Simulation summary

formula & space group & method & remark & E$_{form}$ [eV atom⁻¹] \\
\hline
Ru$_8$Al intermetallic & I4/mmm & r2SCAN-L & doubtful: it includes the strain energy of another functional's geometry & 0.28 \\
RuCu$_5$Al intermetallic & R3m & r²SCAN & - & 0.07 \\